DFT results

PBEsol gives Rh_6/ML-WS₂ (ML = monolayer) (no chemical reaction with the support) (remark: the same calculation in r2SCAN+rVV10 missed its lab check; the program warned about an electronic state; the flat form isn't level) an energy of the heaped or upright form less the flat-lying form of -0.49 eV.
r2SCAN + T-matrix and Boltzmann transport gives a platinum-for-zinc substitution (PtZn) in Ga1 In1 O4 Zn1 (R3m, rhombohedral) (ordered approximant, 1e20 defects/cc, each with charge +2 and 2 unpaired e⁻, excl. free-carrier scattering, directional avg.) (remark: this method missed its lab check on dopants that give free carriers; the defect's scattering is probably a little low; leaves out scattering by the defect's spin or reorientation; the real, disordered material conducts heat much less well) a lattice thermal conductivity (T = 300 K, boundary mean free path Λ_b = 20 nm) of 4.70 W m⁻¹ K⁻¹, a lattice thermal conductivity (T = 300 K, boundary mean free path Λ_b = 100 nm) of 7.31 W m⁻¹ K⁻¹ and a lattice thermal conductivity (T = 300 K, boundary mean free path Λ_b = 1000 nm) of 10.5 W m⁻¹ K⁻¹.
transition-state theory on r2SCAN+rVV10 predicts that trichloro(cyclopentadienyl)hafnium adsorbed on a full inhibitor layer of bis(dimethylamino)dimethylsilane (bound by SiMe2(NMe2)2 + H* → SiC4H12N* + C2H7N; 1.7 per nm²), less one molecule per cell, on amorphous HfO2 with 6.7 OH per nm² (1.19 nm² cell, gas at 10 Pa) (remark: not checked against measurements; one patch of a glass that a learned potential made; with estimated vibrations) has a base-10 logarithm of the equilibrium fractional coverage of the intact adsorbate at 250 °C, without reactions of -3.8.
r2SCAN+rVV10 predicts that a free-standing (100) film of 6 cation layers cut from θ (C2/m) Al2O3 (indexed on a 11.8 × 2.9 × 5.6 Å cell, 2×1 cell, with 2 NH3 taken up on each face per 33 Å² cell) (remark: not checked against measurements) has an interlayer relaxation between cation layers 1 and 2 relative to the bulk (numbered from the surface, averaged over both faces) of 0.1 %, an interlayer relaxation between cation layers 2 and 3 relative to the bulk (numbered from the surface, averaged over both faces) of -0.5 % and an interlayer relaxation between cation layers 3 and 4 relative to the bulk (numbered from the surface, averaged over both faces) of 0.0 %.
PBE0-D3(BJ) predicts that the gas-phase reaction SiBr(CH3)3 → Si(CH2)(CH3)2 + HBr (remark: not checked against measurements) has a ΔH_rxn at 298 K of 327.6 kJ mol⁻¹ and an entropy of reaction at 298 K and 1 bar of 150 J/(mol K).
r²SCAN gives Si on Ir's site paired with one Ir vacancy in IrSi (Pnma) (remark: not checked against measurements; the perfect crystal would probably distort at 0 K; the crystal distorts easily, so it may depend on the cell; may not be converged with the cell's size) an E_bind for Ir vacancy and Si on Ir's site (positive = bound) of 0.08 eV.
LAK on r2SCAN geometries predicts that an O atom (bonded to 1 Ga and 2 Zn; 3.64 Å from the defect) at an O vacancy holding one H (charge -1; as H on metal; the missing O was bonded to 3 Ga and 1 Zn; nearest metals Ga at 2.0 Å, Ga at 2.2 Å, Ga at 2.4 Å, Zn at 2.4 Å and Ga at 3.0 Å) in amorphous In-Ga-Zn-O (In:Ga:Zn = 1:3:2) (remark: such values missed their lab check; a learned potential made the glass; it may ionize in a larger cell; metals trap two of the electrons, and in HSE06 such forms are almost never as stable as charge +1; includes a lasting rearrangement of the glass) has a C_Q(¹⁷O) of 4.89 MHz.
r2SCAN+rVV10 gives a (110)-stacked superlattice of perovskite-structured SrTiO₃ and CaHfO₃ (1 and 1 cation planes in turn, stress-free, space group Ccc2, pseudocubic axes a ≤ b) (remark: not checked against measurements; the cell is polar, so this may be a frozen ferroelectric's response; omits the quantum motion that keeps real SrTiO3 non-polar) an ionic contribution to the polarization based on formal charges of 25.1 μC/cm2.
r²SCAN predicts that a silicon-for-oxygen substitution (SiO) in O3 W1 (P2₁/c, monoclinic) (4e Wyckoff site, 2 W neighbours, mean distance 1.97 Å) (remark: this charge state isn't settled) has a shortest Si–O separation, defect charge +4 of 1.62 Å and an off-center displacement of Si (charge state +4) of 1.53 Å.
LAK on r2SCAN geometries gives an O atom (bonded to 1 In and 3 Zn; 3.46 Å from the defect) at an O vacancy holding one H (charge +1; as H on metal; the missing O was bonded to 4 Zn; nearest metals Zn at 2.0 Å, Zn at 2.1 Å, Zn at 2.2 Å, Zn at 2.6 Å and Zn at 3.6 Å) in amorphous In-Zn-O with In:Zn = 1:5 (remark: such values missed their lab check; a learned potential made the glass; includes a lasting rearrangement of the glass) a C_Q(¹⁷O) of 5.21 MHz.
rev-vdW-DF2 gives SiH3SiH adsorbed on Si/Ti-terminated C54-TiSi2(131) (axes a < b < c) (remark: an adsorbate has partly split) a shortest Si(adsorbate)–Si(surface) bond length of 2.41 Å, a minimum bond length from adsorbed-species silicon to surface titanium of 2.51 Å, a minimum bond length from adsorbed-species hydrogen to surface titanium of 1.92 Å, a maximum Si-H bond length within the adsorbate of 1.65 Å and a r(Si–Si) within the adsorbate of 2.78 Å.
vdW-DF2 predicts that NMe3 adsorbed on bare Cu(111) (adsorbed without dissociation, 1.14/nm²) (remark: the same calculation in r2SCAN+rVV10 missed its lab check) has an E_slab+ads − E_slab − E_ads,free of -0.62 eV.
RPBE + transition-state theory with a kT/h prefactor predicts that a Si dangling bond (backed by two C and one N) near the interface of nitrided SiO2 on 4H-SiC(11-20) (0.6 Å into the 4H-SiC from interface 1, total charge 0, reaction: Si-H → bare Si + H on a nearby anion) (remark: one path at one site in one model; the products have a lower arrangement; the same calculation in HSE06 missed its lab check) has a log10 of the ZPE-corrected reverse rate constant in s⁻¹ at 125 °C of 7.4 and a log10 of the ZPE-corrected reverse rate constant in s⁻¹ at 400 °C of 9.9.
LC-ωPBE-D3(BJ)/SMD//B3LYP-D4 with no outer waters predicts that the aqueous conversion of [MoO2(OH)(H2O)3]⁺ (distorted octahedral, singlet) to [MoO2(OH)(H2O)2]⁺ (trigonal bipyramidal, singlet) (equation balanced using liquid H2O) (remark: not checked against measurements) has a standard Gibbs energy difference (products − reactants) at 25 °C of 17.7 kJ mol⁻¹.
RPBE//rev-vdW-DF2 gives the reaction NbCp(CO)4* → NbCp(CO)3* + CO* on Si-terminated NbSi2(10-12) (remark: the reactant is unbound in this method, so this means little) an activation energy from the adsorbed reactant of 0.34 eV.
transition-state theory on r2SCAN+rVV10 gives the reaction O-H* + O-WF5* → (O)2WF4* + HF (later ligand exchange; following O-H* + WF6 → O-WF5* + HF; the grafted W is bonded to one O of the surface) on a-SiO₂ with 4.1 OH/nm² (lateral cell area of 1.45 nm²) (remark: this method missed its lab check on barriers; one patch of a glass that a learned potential made) a base-10 logarithm of the barrier-crossing rate constant in s⁻¹ at 100 °C of -0.3, a base-10 logarithm of the barrier-crossing rate constant in s⁻¹ at 200 °C of 2.0, a base-10 logarithm of the barrier-crossing rate constant in s⁻¹ at 300 °C of 3.4 and a base-10 logarithm of the barrier-crossing rate constant in s⁻¹ at 400 °C of 4.5.